First-principles data

According to HSE06+BSE, aluminum orthoniobate (space group Pnc2) has a binding energy of the lowest direct exciton of 1.033 eV, an energy of the lowest bright exciton of 3.824 eV and a refractive index at 589 nm with excitons of 2.234.
At the GAM level, CuAgZnGeS<sub>4</sub> (space group I-4) shows an elastic Debye temperature of 292.5 K.
At the PET-OMAD-S (machine-learned potential) level, TaPd (space group P4/nmm) shows a bulk modulus of 213 GPa.
According to DFT-HSE06, Mg5PdGa (space group P4/mmm) has a theoretical band gap of 0.00 eV.
At the DFT-PBEsol level, HgZn<sub>4</sub>SSe<sub>4</sub> (space group I-4m2) shows a mean electron mass of 0.07 electron masses.
According to DFT-r2SCAN, Ca<sub>4</sub>PbTe<sub>5</sub> (space group I4/mmm) (applied [100]–[001] shear of +3.6%) has an energy relative to the unstrained cell of 2.447 meV/atom and a shear stress of 0.659 GPa.
According to DFT-PBEsol, Na2InLaIBr5 (space group P1) has a volume of 35.0 Å³ per atom.
At the evGW0@r2SCAN level, zirconium disulphide (space group R-3m) (+3% (0001) biaxial strain, out-of-plane dimension fixed) shows a theoretical smallest direct gap of 2.710 eV.
According to DFT-r2SCAN, Mg3CdO4 (space group C2/m) has a mean distance from the Cd site to its 6 nearest neighbours of 2.285 Å.
At the MACE-MPA-0 (machine-learned potential) level, CaPb2WO6 (space group C2/m) shows a volume of 14.8 Å³ per atom.
According to PET-MAD-S 1.6 (machine-learned potential), Al<sub>7</sub>P<sub>2</sub>Bi<sub>3</sub>Sb<sub>2</sub> (space group R3m) has a volume of 27.9 Å³ per atom.
According to optB88-vdW, W<sub>2</sub>Mo<sub>2</sub>Si<sub>7</sub>Ge (space group I4mm) has a density of states within about 0.4 eV of the Fermi level of 0.154 states/eV per atom.